Simulation summary

With LAK + Landauer transport, we obtain for the asymmetric 44.4° grain boundary (1 -11 5)/(-1 -1 1) (Σ21) in fcc Rh (remark: the same calculation in r2SCAN missed its lab check) a RA of 0.427 fΩ m², an average electron reflection coefficient, incident from the (1 $\bar{1}$1 5) grain of 51.1 %, an average electron reflection coefficient, incident from the ($\bar{1}$ $\bar{1}$ 1) grain of 48.0 % and a Landauer conductance per unit cross-sectional area of 1.161 ×10¹⁵ S/m².

Calculations on the planar defect with a translation vector near [0.61 -0.59 0.55] derived from the (2 3 1) anti-phase boundary of shift 1/2[1 $\bar{1}$ 1] in RuAl with the CsCl structure with LAK + Landauer transport (remark: the same calculation in r2SCAN missed its lab check on pure metals' clean boundaries; it slid to another displacement vector as it relaxed) yield a RA of 1.53 fΩ m², a 1 − T̄ (T̄ = mean electron transmission probability) of 67.6 % and a Landauer conductance per unit cross-sectional area of 0.4422 ×10¹⁵ S/m².